fluorine-covered α-cristobalite SiO2(101) at 4.9 F atoms/nm², etch step (*O)SiF3 + HCl(g) → *OH + SiClF3(g) (HCl breaking the last Si-O back bond; once the site has reacted with 2 HF), 1.63 nm² supercell
functional: HSE06-D3(BJ)//r2SCAN+rVV10 with a CCSD(T) cluster correction
remark: not checked against measurements
adsorption energy ΔE_ads of the unreacted species (more negative = more strongly bound): -0.23 eV
E(separated products) − E(separated reactants): 0.56 eV
reaction energy from separated reactants to adsorbed products: 0.16 eV
desorption energy E_des of the volatile product: 0.40 eV

surface of amorphous HfO2, initially clean, with HF adsorbed at an areal density of 5.0 nm⁻², surface unit cell of 1.20 nm²
functional: r2SCAN+rVV10
remark: a rebuilt layer, which a real surface needn't reach; one patch of a glass that a learned potential made
mean Bader charge of added F bonded to 1 Hf: -0.74 e
average F–Hf bond length of added F bonded to 1 Hf: 1.959 angstrom

amorphous Al2O3 with 7.2 OH per nm², reaction O-H* + Ru(EtCp)2 → O-Ru(EtCp)* + EtCpH (Ru(EtCp)2 = bis(ethylcyclopentadienyl)ruthenium) at a full inhibitor layer of (dimethylamino)trimethylsilane (bound by SiMe3(NMe2) + H* → SiC3H9* + C2H7N; 2.7 per nm²), less one molecule per cell,, 1.11 nm² cell
functional: ωB97M-V//r2SCAN+rVV10
remark: not checked against measurements; one patch of a glass that a learned potential made; the slab has a lower form
reaction energy before product desorption, relative to the separated reactants: 0.70 eV
ΔE, separated reactants → separated products: 2.22 eV

aqueous oxidation of the Si-H bond of Si(SiH3)3-H (a cluster model of silicon) by H2O2 with F⁻, 3 further explicit waters, etchant at 1 mol/L, its parts already together, a second alternative to the lowest path found, one-step oxidation
functional: PBE0-D3(BJ)/SMD//B3LYP-D4
remark: this method missed its lab check
maximum Gibbs energy rise from the reactants or any minimum to a later transition state at 25 °C: 120.9 kJ/mol